With PET-MAD-S 1.6+D3(BJ) (machine-learned potential), we obtain for BaLa₂Nb₂O₉ (I4/mmm, tetragonal) (uniaxial strain ∥ [100]: -0.5%) an elastic strain energy of 0.255 meV atom⁻¹ and a σ (uniaxial, tension positive) of -1.188 GPa.